formula	space group	method	remark	E_f [eV per atom]
InSc5N6	C2/m	DFT-r2SCAN	doubtful: it includes the strain energy of another functional's geometry	-1.8